According to DFT-PBE, BaCrSb<sub>2</sub> in I4/mmm, no. 139 (-1.2% uniaxial strain along [100]) has a lattice parameter c of 25.10 angstrom, a ρ of 5.963 g/cm^3, a mean nearest-neighbour distance of 3.031 angstrom, a smallest first-neighbour distance of antimony of 2.742 angstrom, a longest Sb–X distance (X = first-shell neighbor) of 3.099 angstrom and an average transverse strain of 0.404 %.
At the DFT-PBE level, CdS in P6<sub>3</sub>mc, no. 186 (+0.5% biaxial strain in the (10-10) plane) shows a lattice parameter c of 13.76 angstrom, a ρ of 4.574 g/cm^3, a mean nearest-neighbour distance of 2.570 angstrom, a smallest first-neighbour distance of cadmium of 2.570 angstrom, a longest Cd–X distance (X = first-shell neighbor) of 2.577 angstrom and an ε<sub>zz</sub> (z normal to the (10-10) plane) of -0.514 %. As measured, unstrained CdS (phase not stated) has a density of 4.82 g/cm³ (single crystal, hexagonal, class 6mm).
According to DFT-PBE, Ag<sub>6</sub>SiMoO<sub>8</sub> in R3, no. 146 (+2.25% biaxial strain in the (10-10) plane) has a lattice parameter c of 10.32 angstrom, a ρ of 5.839 g/cm^3, a mean nearest-neighbour distance of 1.903 angstrom, a smallest first-neighbour distance of oxygen of 1.663 angstrom, a longest O–X distance (X = first-shell neighbor) of 1.809 angstrom and an ε<sub>zz</sub> (z normal to the (10-10) plane) of -3.320 %.
According to DFT-PBE, La<sub>4</sub>Zr<sub>3</sub>O<sub>12</sub> in R-3, no. 148 (-1.6% biaxial strain in the (10-10) plane) has a lattice parameter c of 26.52 angstrom, a ρ of 6.481 g/cm^3, a mean nearest-neighbour distance of 2.145 angstrom, a smallest first-neighbour distance of oxygen of 2.049 angstrom, a longest O–X distance (X = first-shell neighbor) of 2.442 angstrom and an ε<sub>zz</sub> (z normal to the (10-10) plane) of 1.223 %.
According to DFT-PBEsol, LiMg<sub>6</sub>MnO<sub>8</sub> in P4/mmm, no. 123 (-1% biaxial strain in the (100) plane) has a lattice parameter c of 8.315 angstrom, a ρ of 3.818 g/cm^3, a mean nearest-neighbour distance of 2.006 angstrom, a smallest first-neighbour distance of lithium of 2.077 angstrom, a longest Li–X distance (X = first-shell neighbor) of 2.257 angstrom and an ε<sub>zz</sub> (z normal to the (100) plane) of 0.714 %.
At the rev-vdW-DF2 level, h-BN in P63/mmc (+2% uniaxial strain along [11-20]) shows a lattice parameter c of 6.591 angstrom, a ρ of 2.254 g/cm^3, a mean nearest-neighbour distance of 1.450 angstrom, a smallest first-neighbour distance of nitrogen of 1.450 angstrom, a longest N–X distance (X = first-shell neighbor) of 1.467 angstrom and an average transverse strain of -0.175 %. Measurements on unstrained BN (hexagonal (layered), P63/mmc) find a = 2.504, c = 6.661 Å. Measurements on unstrained BN (hexagonal, P63/mmc) find a density of 2.29 g/cm³ (specific gravity, displacement).
According to DFT-PBEsol, BaAlSiH in P3m1, no. 156 (+3% biaxial strain in the (10-10) plane) has a lattice parameter c of 5.237 angstrom, a ρ of 3.764 g/cm^3, a mean nearest-neighbour distance of 2.150 angstrom, a smallest first-neighbour distance of hydrogen of 1.759 angstrom, a longest H–X distance (X = first-shell neighbor) of 1.759 angstrom and an ε<sub>zz</sub> (z normal to the (10-10) plane) of -1.536 %.
According to DFT-PBEsol, Ba2CaWS6 in I4/m (+2% biaxial strain in the (100) plane) has a lattice parameter c of 10.46 angstrom, a ρ of 4.626 g/cm^3, a mean nearest-neighbour distance of 2.563 angstrom, a smallest first-neighbour distance of barium of 3.149 angstrom, a longest Ba–X distance (X = first-shell neighbor) of 3.518 angstrom and an ε<sub>zz</sub> (z normal to the (100) plane) of -2.011 %.